Crystal & Space group & Case & Functional & Remark & Result \\
\hline
delta′-NbN & P63/mmc & interstitial N & r²SCAN & - & binding energy of one added N atom -4.09 eV; volume that one added N atom takes up 10.1 Å³; change of the cell's net moment with one N atom added 0.00 μB \\
Hf$_{11}$N$_{12}$ & P$\bar{1}$ & N self-interstitial & r²SCAN & - & binding energy of one added N atom -2.59 eV; volume that one added N atom takes up 5.2 Å³; change of the cell's net moment with one N atom added 0.00 μB \\
orthorhombic LaInO3 & Pnma & interstitial N & r²SCAN & - & binding energy of one added N atom -4.40 eV; volume that one added N atom takes up 12.1 Å³; change of the cell's net moment with one N atom added 1 μB \\
theta-TaN & P-6m2 & interstitial N & GGA-PBEsol & - & binding energy of one added N atom -4.14 eV; volume that one added N atom takes up 11.5 Å³; change of the cell's net moment with one N atom added 0.00 μB \\
WMo & Fd$\bar{3}$m & interstitial N atom & r²SCAN & sensitive to the k-mesh & binding energy of one added N atom -0.89 eV \\
UAl4 & Imma & interstitial N & r²SCAN & - & binding energy of one added N atom 1.08 eV; volume that one added N atom takes up 5.1 Å³; change of the cell's net moment with one N atom added 0.08 μB \\
Ti$_{2}$GeSi$_{3}$ & C222$_{1}$ & interstitial N atom & r²SCAN & - & binding energy of one added N atom -0.33 eV; volume that one added N atom takes up 8.4 Å³; change of the cell's net moment with one N atom added 0.00 μB \\
Ti$_{3}$Ga$_{2}$N & P4$_{1}$32 & N self-interstitial & r²SCAN & - & binding energy of one added N atom -0.31 eV; volume that one added N atom takes up 10.2 Å³; change of the cell's net moment with one N atom added 0.00 μB \\